r2SCAN+U gives GdMnO3 (space group Pnma) a density of 7.41 g/cm³ and an energy above competing phases of -40 meV/atom. DFT-r2SCAN gives the (31-2) surface of Sr2PtZn3 (space group Cm) a surface energy of 0.71 J/m². DFT-HSE06 predicts that CaCu2O2 (space group I41/amd) has a calculated band gap of 2.75 eV. DFT-r2SCAN predicts that Zr3BiN (space group Cmcm) has a shear modulus of 53 GPa and a Young's modulus of 141 GPa. Boltzmann equation in r2SCAN predicts that CuZn2InSe4 (space group I-42m) has a share of the lattice thermal conductivity that is tunnelling between modes at 300 K by the Boltzmann equation in r2SCAN of 1.75 %, a ratio of the best direction's lattice thermal conductivity to the worst's at 300 K by the Boltzmann equation in r2SCAN of 1.00, a lattice thermal conductivity in its worst direction at 300 K by the Boltzmann equation in r2SCAN of 8.21 W/(m K), a mean width of the phonons, as a share of their frequency, at 300 K by the Boltzmann equation in r2SCAN of 1.82 %, a mean lattice thermal conductivity at 300 K by the Boltzmann equation in r2SCAN of 8.23 W/(m K) and a mean lattice thermal conductivity in r2SCAN at 300 K in grains of 20 nm of 1.98 W/(m K). r2SCAN+rVV10 gives trigonal ZrMo2O8 (space group P-31c) a highest vibration at Γ, without the longitudinal shift of 1021 cm⁻¹, a strongest Raman line between 700 and 1400 cm⁻¹ of 768 cm⁻¹, a scattering efficiency of the strongest Raman line between 700 and 1400 cm⁻¹ of 383.9 10⁻⁹ per cm and steradian, a share of the strongest Raman line between 700 and 1400 cm⁻¹ in the spectrum's area of 23 % and a scattering efficiency of all the Raman lines between 700 and 1400 cm⁻¹, longitudinal ones aside of 1102.9 10⁻⁹ per cm and steradian. strained cells' stresses (r2SCAN+rVV10) gives YCuTe2 (space group P3m1) (temperature: 600, carriers: electrons, doping: 19) a longitudinal modulus, as AMSET was given it of 93 GPa. MPB, on r2SCAN+rVV10 with the gap of HSE06 predicts that In2Te5(I) (remark: the shortest wavelength that was tried) has a shortest wavelength at which a waveguide's dispersion is anomalous of 1037 nm. DFT-r2SCAN predicts that Sc2HfSe4 (space group Cmmm) has a ratio of the second-greatest to the greatest of the three principal plasma energies of 0.82, a share of sunlight that a flat surface absorbs of 61 %, a transmittance of daylight through a film 200 nm thick of 10 %, a plasmonic quality −ε1/ε2 at 555 nm of 0.00, a reflectance at 555 nm of 18 % and a contrast of the reflectance between polarisations at 555 nm of 4 points. r2SCAN+U gives tavorite-type V(PO4)F a shear modulus of 58 GPa and a Young's modulus of 140 GPa. phonons alone in PBEsol, with the spins held in order, at 300 K gives Co5Ir (space group C2/m) a phonon-limited mean free path of electrons at 300 K of 5.7 nm and a phonon-limited resistivity at 300 K of 16.70 μΩ cm. AMSET without the carriers' screening of phonons (r2SCAN's bands fitted to HSE06's, with spin-orbit coupling) predicts that CuPt-ordered GaAs0.5P0.5 (space group R3m) has a Seebeck coefficient with 10¹⁹ electrons per cm³ at 600 K by AMSET of -345 μV/K, a rate at which polar phonons scatter electrons in the pure crystal at 600 K of 21.6 per ps and a share of polar phonons in the pure crystal's scattering of electrons at 600 K of 76 %. DFT-r2SCAN gives Nd2Pt4Al3 (space group Cmce) a volume of 18.5 Å³ per atom. an optimally tuned hybrid (PBE-based) gives cubic CaZrF6 (space group Fm-3m) a tuned share of exact exchange at short range of 45.7 % and a spread of the Wannier function that it's tuned on of 0.60 Å². r2SCANh gives β-Al2TiO5 a formation energy of -3.33 eV per atom. Experimentally, Al2TiO5 (Cmcm) has a formation enthalpy of -2607.1 kJ/mol (rhomb, 298 K). DFT-r2SCAN gives the Ti5VC5(1 0 1) surface (space group C2/m) a surface energy of 1.77 J/m².